First-principles data

According to LDA, ZrTiSi4 [Amm2] has a mean atomic volume of 14.9 Å³/atom. At the PBE level, ScYO3 [R32, rhombohedral] (remark: doubtful: it includes the strain energy of another functional's geometry) shows an E_f of -3.51 eV/atom. According to PBEsol, AuSi2N3 [Cmc2_1, orthorhombic] (biaxial ε_∥ = +2.4%, (100) plane) has an E(ε) − E(0) of 11.27 meV per atom and a mean in-plane stress (negative in compression) of 7.170 GPa. According to r2SCAN, PbSrRu2O6 [Imm2] has a density of states N(E) averaged over approximately E_F ± 0.2 eV of 0.276 states/eV per atom, a spin polarization near the Fermi level of -93.44 % and a maximum spin magnetic moment on a single atom of 1.440 μB. According to PBE, In2GaAlO6 [Cm] (-0.8% uniaxial strain along [010]) has a mean atomic volume of 12.2 Å³/atom. According to PET-OMat-S (machine-learned potential), ordered Ta0.5Nb0.5Rh3 [P4/mmm, tetragonal] has a mean atomic volume of 14.8 Å³/atom. At the r2SCAN level, Bi2FeAlO6 [R3, rhombohedral] (remark: not the ground state) shows a magnetic moment per atom of 0.50 Bohr magnetons per atom. According to MACE-MPA-0 (machine-learned potential), BaSrZr2O6 [Amm2, orthorhombic] (strained +1.12% in shear between [100] and [010]) has an E(ε) − E(0) of 0.428 meV per atom and a tangential stress of 0.810 GPa.